crystal; symmetry; system; method; remark; result
α-cristobalite SiO2(101) with 4.9 F per nm²; -; "etch step (*O)SiF3 + HF(g) → *OH + SiF4(g) (HF breaking the last Si-O back bond; once the site has reacted with 2 HF), 1.63 nm² cell"; RPBE//r²SCAN+rVV10; not checked against measurements; "reactant adsorption energy (negative if bound) 0.08 eV; reaction energy from separated reactants to separated products -0.46 eV; ΔE_rxn (separated reactants → separated products, best site found) -0.56 eV; reaction energy before product desorption (relative to isolated reactants) -0.30 eV; E_des of the gaseous product -0.17 eV"
InGaZnO4 (IGZO); P2/m; Os_Ga defect, Ga and Zn ordered in rows, charge +3, spin 1, about Cs symmetry, nucleus: Os with 5 O at 1.76 to 2.06 Å, part of the defect and with the most spin; DD-PBE0 on HSE06 geometries; -; net spin within the atom's Voronoi cell 1.227 electrons